Computed values

Ti$_2$InN in P6$_3$/mmc by r2SCAN+SOC => near-Fermi-level density of states (DOS, window half-width ≈ 0.4 eV) 0.509 states/eV per atom
HgZnS$_2$, slab cut parallel to the (100) plane, film thickness ~10 Å, plane indexed on the ordered lattice, Te replacing the outermost S atoms by PBEsol+D3 => E$_{vac}$ − E$_{CBM}$ 3.92 eV
LaSbP$_2$ in Cm, Ba atom occupying a La lattice site, dopant: Ba, 16.7% by HSE06 => calculated electronic gap between occupied and empty levels 0.000 eV
Ag$_2$SnSSe$_2$ in Cmc2$_1$, (0 1 0) surface, 7.2 Å thick by LDA => E$_{vac}$ − E$_{VBM}$ 5.66 eV
LaTaN2O in P21/m, Ge substituting for N (4-fold site), 1 in 12 by HSE06 => calculated largest gap near E$_F$ 1.115 eV, calculated electronic gap between occupied and empty levels 1.115 eV, total spin moment per cell 1 μ_B, maximum local spin moment 0.293 μ_B [observed: undoped LaTaN2O (phase not stated): optical gap = 2.0 eV (powder, diffuse reflectance onset)]
CaPS$_3$, C atom occupying a P lattice site in a sheet, 1 out of 6 by N12-SX (remark: doubtful: the cell's symmetry or starting geometry may have kept it from a lower structure) => E$_{vac}$ − E$_{VBM}$ 7.30 eV
Ca4GeS5, (100) film, about 9 Å thick (on the ordered crystal's own axes), with Pb for the outermost Ca by PBEsol => average distance from each atom to its closest neighbor 2.615 angstrom, z$_{max}$ − z$_{min}$ of the atomic positions 7.870 angstrom, separation between a replacement atom and the closest atom in the rest of the thin film 2.772 angstrom
Nb$_2$IrCo$_3$ in R$\bar{3}$m by r2SCAN => near-Fermi-level density of states (DOS, window half-width ≈ 0.4 eV) 1.397 states/eV per atom